Computed values

When indium at the titanium position in S4SnTi (space group P-3m1) (1 in 4) is calculated with DFT-LDA (remark: doubtful), the total spin magnetic moment of the cell is 0.000 μ_B and the largest local spin magnetic moment μ_spin is 0.000 μ_B.

When a neutral tantalum-site vacancy in O5Ta2 (space group Cmmm) (28-atom cell) is calculated with DFT (PBE) (remark: doubtful: the moment doesn't fit the electron count, so bands are partly filled on this k-mesh), the total spin magnetic moment of the cell is 1.454 μ_B and the largest local spin magnetic moment μ_spin is 0.839 μ_B.